* ordered Sn<sub>0.25</sub>Ge<sub>0.75</sub> (space group P3m1): r²SCAN density of states within about 0.2 eV of the Fermi level 0.050 states/eV per atom
* MoReS<sub>4</sub> (space group P-6m2): PBE density of states within about 0.2 eV of the Fermi level 0.564 states/eV per atom
* Al<sub>5</sub>N<sub>2</sub>P<sub>2</sub>As (space group I-4m2): PBEsol density of states within about 0.2 eV of the Fermi level 0.062 states/eV per atom
* HfZrTaS<sub>6</sub>, freestanding sheet, biaxially strained in plane by +0.75%: PBEsol density of states within about 0.2 eV of the Fermi level 0.346 states/eV per atom